Simulation summary

With r2SCAN+rVV10, we obtain for c-BAs a maximum directional lattice thermal conductivity at 300 K from the Boltzmann transport equation with r2SCAN of 1432.56 W/(m·K).
With DD-r2SCANH with spin-orbit coupling, we obtain for orthorhombic Cu2BaS2 a theoretical bandgap of 2.1 eV. In experiments on it, the band gap is 2.3 eV (α).
With r2SCAN+rVV10, we obtain for ZnCaBaP2 (Cmc21, no. 36) a maximum directional lattice thermal conductivity at 300 K from the Boltzmann transport equation with r2SCAN of 3.87 W/(m·K) and a κ_L/κ_L,bulk for 50 nm grains at 300 K (r2SCAN+vdW) of 55.9 %.
Calculations on chalcopyrite ZnSnP2 (I-42d) with HSE06 hybrid DFT yield a theoretical smallest direct band-gap energy E_g,dir of 1.69 eV, a theoretical density of 4.48 g/cc and a formation energy with respect to competing phases of -18 meV/atom. In experiments on ZnSnP2 (I-42d), the band gap is 1.66 eV (chalcopyrite, at Γ) and the density is 4.527 g/cm³ (chalcopyrite, X-ray).
With r2SCAN+U, we obtain for calcite-type FeBO3 a maximum atomic magnetic moment μ_max of 4.05 μB, a magnetic polarization J of 0.00 T and an energy advantage of parallel spin alignment over the best alternative arrangement of -111 meV per magnetic atom. Experimentally, it has an ordered moment of 4.7 μB (for Fe, 77 K) and a saturation magnetisation of 0.0115 T (300 K, weak net magnetisation of antiferromagnet).
Calculations on NaSn3Se4 (Cmmm) with r2SCAN+rVV10 yield a formation enthalpy of -0.6 eV/atom.
With derived from AMSET without the carriers' screening of phonons (r2SCAN's bands fitted to HSE06's, with spin-orbit coupling), and from the phonons' Boltzmann equation (r2SCAN+rVV10), we obtain for Zn2HgTe3 (Cc, no. 9) a peak p-type ZT at 300 K with the calculated lattice thermal conductivity of 0.125.
Calculations on the (10-12) facet of SnTi4N3 (P63/mmc, no. 194) with r2SCAN meta-GGA yield a WF of 3.3 eV.
With r2SCAN meta-GGA, we obtain for the (215) facet of Mo4Ta (I4/mmm, no. 139) a surface energy σ of 3.2 J/m².
With r2SCAN+rVV10, we obtain for the (210) facet of orthorhombic LaBO3 a surface energy σ of 1.0 J/m².
Calculations on Bi5Sn2Na4 (P2/m, no. 10) with r2SCAN+rVV10 yield a modulus of elasticity in shear of 12 GPa and a modulus of elasticity of 32 GPa.
With r2SCAN meta-GGA, we obtain for the (121) facet of Lu4LiGe4 (Pnma, no. 62) a WF of 2.8 eV.